## PtCdPb [P4/nmm]
SevenNet-l3i5 (machine-learned potential) results
E_form: -0.20 eV/atom

## MoSTe [R3m, no. 160], sheet, 1 layer
PET-OMAD-S+D3(BJ) (machine-learned potential) results
E_form: -0.43 eV/atom